DFT results

rev-vdW-DF2//r2SCAN+rVV10 run on clean GaSb(110), reaction Te (adatom) + Sb (top layer) → Te (top layer) + Sb (adatom) (an adatom's exchange into the top layer), 1.58 nm² cell (remark: not checked against measurements) finished: activation energy barrier (Ea) = 0.66 eV, activation energy of the reverse reaction = 0.99 eV
RPBE//r2SCAN+rVV10 run on fluorine-terminated m-HfO2(-111) with a F surface density of 18.3 nm⁻², etch step *HfF4 + HF(g) → *HfF4-F + H (on 1 O) (HF splitting its H-F bond), Hf site, CN = 7, starting bonds (Å): O 1.96/1.98/2.22, F 2.01/2.05/2.14/2.34, cell 1.31 nm² (remark: not checked against measurements; the surface is metastable, as it has a lower form) finished: activation energy Ea, referenced to the adsorbed state = 1.47 eV, ΔETS (relative to the separated reactants) = 1.40 eV, reverse barrier (from the adsorbed state) = 0.19 eV
rev-vdW-DF2//r2SCAN+rVV10 run on alpha-AlF3 (01-12), 5-fold coordinated site, ligand transfer F* + HI → I* + HF, which hands I to a top Al atom (originally bonded to 5 F), surface area of 1.92 nm² per cell (remark: r2SCAN+rVV10 missed its lab check on barriers; a lower path may exist; no saddle was found) finished: activation energy Ea, referenced to the adsorbed state = 1.24 eV
RPBE//r2SCAN+rVV10 run on pristine GaP(110), etch step *PH2 + *PH → *P + PH3(g) (PH3 forming from PH2 and a neighbouring PH; once the site has reacted with 3 HF), simulation cell of 1.25 nm² (remark: not checked against measurements; the initial surface may have a lower form) finished: activation energy barrier = 0.65 eV
r2SCAN+rVV10 run on otherwise H-covered Si(001)-2×1, reaction Ga(CH3)2* + H* → GaCH3* + CH4(g) (elimination from an adsorbed fragment; the group's CH3 leaves with the other site's H) at neighbouring atoms of two dimers in one row (Ge-Ga(CH3)2 and Ge-H), 2.36 nm² cell (remark: not checked against measurements) finished: reaction barrier = 1.58 eV, Ea,rev (from adsorbed products) = 1.60 eV
HSE06-D3(BJ)//r2SCAN+rVV10 run on α-cristobalite SiO2(101) with 4.9 single silanols per nm², etch step (*O)SiF(CH3)2 + H2O(g) → *OH + SiF(CH3)2(OH)(g) (H2O breaking the last Si-O back bond), 1.63 nm² cell (remark: r2SCAN+rVV10 missed its lab check on barriers) finished: forward barrier from the adsorbed state = 1.60 eV, ΔETS vs. isolated reactants = 0.96 eV, reverse barrier height measured from the adsorbed product state = 1.27 eV
HSE06-D3(BJ)//r2SCAN+rVV10 with a ωB97M-V cluster correction run on H-Ge(110) surface with each top Ge atom singly terminated, etch step (*Ge)(*GeH)GeCl2 → the surface without it + GeCl2(g) (GeCl2 leaving; once the site has reacted with 1 HCl), simulation cell of 1.36 nm² (remark: r2SCAN+rVV10 missed its lab check on barriers) finished: activation energy barrier = 1.28 eV, reverse barrier height measured from the adsorbed product state = 0.92 eV
RPBE//r2SCAN+rVV10 run on GaN(0001) with 0.75 ML Cl (relative to top-layer Ga), ligand transfer Cl* + Hhfac → hfac* + HCl, which hands hfac to a top Ga atom (originally bonded to 3 N and 2 Cl), surface area of 1.05 nm² per cell (remark: r2SCAN+rVV10 missed its lab check on barriers; a higher saddle may lie on the way; a lower path may exist; the polar slab has an unscreened field) finished: activation energy Ea, referenced to the adsorbed state = 3.15 eV, ΔETS (relative to the separated reactants) = 3.43 eV
ωB97M-V//r2SCAN+rVV10 run on clean (11-20)-oriented InN surface, reaction GeH4(g) → GeH3* + H* (dissociative adsorption; GeH3 goes to the N atom and H to the In atom) at two bonded surface atoms (bare In and bare N), A = 1.40 nm² per surface cell (remark: r2SCAN+rVV10 missed its lab check on barriers) finished: Ea (relative to the adsorbed state) = 0.70 eV, energy of the transition state above the separated reactants = 0.16 eV, activation energy of the reverse reaction = 1.87 eV, overall reaction barrier, maximum energy rise from any state to a subsequent state = 0.70 eV
PBE0-D3(BJ) on r2SCAN+rVV10 geometries run on non-crystalline GeS2, reaction Ge-S + HBr → Ge-Br + H-S of one molecule with one Ge-S bond, one scissile bond of 2.35 Å selected for a low-lying transition state, with 2 S around the target Ge and 2 Ge around the leaving S, whose other bond is at 83° to it (remark: barely checked against measurements; a learned potential made the glass; probably about 0.2 eV too low, to judge by coupled cluster on molecules; next to no barrier is left with zero-point energy) finished: activation energy Ea from the lowest-energy pre-reaction state at the bond = 0.01 eV
ωB97M-V//r2SCAN+rVV10 run on amorphous HfOF2, ligand transfer F* + SiCl2(CH3)2 → Cl* + SiFCl(CH3)2, which hands Cl to a top Hf atom (originally bonded to 6 F), 1.39 nm² cell (remark: r2SCAN+rVV10 missed its lab check on barriers; one site of one small amorphous model; the barrier may be largely the molecule's release from another site) finished: activation energy Ea, referenced to the adsorbed state = 0.99 eV, ΔETS (relative to the separated reactants) = 0.09 eV, Ea,rev (from the adsorbed products) = 0.88 eV
RPBE//r2SCAN+rVV10 run on (0001)-oriented β-Si3N4 capped with F and NH at respective areal densities of 6.0 and 6.0 per nm², etch step (*N)SiF3 + H2O(g) → *NH + SiF3(OH)(g) (H2O breaking the last Si-N back bond; once the site has reacted with 2 HF), simulation cell of 1.50 nm² (remark: r2SCAN+rVV10 missed its lab check on barriers) finished: forward barrier from the adsorbed state = 1.44 eV, ΔETS vs. isolated reactants = 1.33 eV, reverse barrier height measured from the adsorbed product state = 2.12 eV
RPBE//r2SCAN+rVV10 run on non-crystalline AlOF, ligand transfer F* + AlCl2(CH3) → Cl* + AlFCl(CH3), which hands Cl to a top Al atom (originally bonded to 4 F and 2 O), surface area of 1.39 nm² per cell (remark: r2SCAN+rVV10 missed its lab check on barriers; a lower path may exist; one site of one small amorphous model; the barrier may be largely the molecule's release from another site; the starting site has a lower form) finished: activation energy Ea, referenced to the adsorbed state = 1.93 eV, ΔETS (relative to the separated reactants) = 1.50 eV, Ea,rev (from the adsorbed products) = 1.21 eV
r2SCAN+rVV10 run on uncovered (10-10) face of ZnO in the wurtzite structure, reaction SiCl3* → SiCl2* + Cl* (further dissociation; following Si2Cl6 → SiCl3* + SiCl3*; the grafted Si is bonded to one O of the surface; SiCl3 = trichlorosilyl), A = 1.34 nm² per surface cell (remark: not checked against measurements) finished: activation energy barrier (Ea) = 0.45 eV, activation energy of the reverse reaction = 1.17 eV
rev-vdW-DF2//r2SCAN+rVV10 run on OH-terminated α-Al2O3(0001) with a bridging-OH coverage of 15.3 per nm², reaction (O)2AlMe* + H2O → (O)2Al(OH)* + CH4 (co-reactant's ligand exchange; following O-H* + AlMe3 → O-AlMe2* + CH4 and then O-H* + O-AlMe2* → (O)2AlMe* + CH4; the grafted Al is bonded to two O and one OH of the surface), A = 1.37 nm² per surface cell (remark: r2SCAN+rVV10 missed its lab check on barriers) finished: Ea (relative to the adsorbed state) = 1.14 eV, energy of the transition state above the separated reactants = 0.50 eV, activation energy of the reverse reaction starting from the adsorbed products = 2.13 eV
HSE06-D3(BJ)//r2SCAN+rVV10 with a ωB97M-V cluster correction run on (2×1) dimer reconstruction of silicon (100) bearing one chemisorbed hydrogen atom on each dimer atom, reaction Si-H* + Ge(NMe2)4 → Si-Ge(NMe2)3* + HNMe2 (ligand exchange on a hydrogen-ended surface), in-plane supercell area of 1.18 nm² (remark: not checked against measurements) finished: forward barrier from the adsorbed state = 1.05 eV, ΔETS (vs. separated reactants) = 0.32 eV, Ea,rev (from adsorbed products) = 1.42 eV, overall activation energy (maximum energy increase from any state to any later state, including desorption) = 1.05 eV